DFT results

tantalum hemicarbide [P-3m1, #164], bound F–vacancy pair, with the vacancy on the C site,
functional: r2SCAN meta-GGA
remark: not checked against measurements
log10 of the vacancies per host atom needed to trap half of the F (100 °C): -15.3
log10 of the vacancies per host atom needed to trap half of the F (400 °C): -9.0
log10 of the vacancies per host atom needed to trap half of the F (800 °C): -6.1

nickel disilicide [Fm-3m, #225], bound F–vacancy pair, with the vacancy on the Ni site,
functional: PBEsol on rescaled r2SCAN geometries
remark: not checked against measurements
log10 of the vacancies per host atom needed to trap half of the F (100 °C): -6.5
log10 of the vacancies per host atom needed to trap half of the F (400 °C): -4.2
log10 of the vacancies per host atom needed to trap half of the F (800 °C): -3.2

Ta$_4$N$_3$ [I4/mmm, #139], bound F–vacancy pair, with the vacancy on the N site,, lowest-energy N site
functional: RPBE on rescaled r2SCAN geometries
remark: not checked against measurements; includes the vacancy's move to another kind of site
log10 of the vacancies per host atom needed to trap half of the F (100 °C): -12.1
log10 of the vacancies per host atom needed to trap half of the F (400 °C): -6.7
log10 of the vacancies per host atom needed to trap half of the F (800 °C): -4.2

vanadium carbide [Fm-3m, #225], bound F–vacancy pair, with the vacancy on the V site,
functional: PBEsol on rescaled r2SCAN geometries
remark: not checked against measurements; run without spin, though r2SCAN would give the crystal moments; the lone vacancy reconstructs, with host C displaced off the lattice sites
log10 of the vacancies per host atom needed to trap half of the F (100 °C): -43.8
log10 of the vacancies per host atom needed to trap half of the F (400 °C): -24.0
log10 of the vacancies per host atom needed to trap half of the F (800 °C): -14.8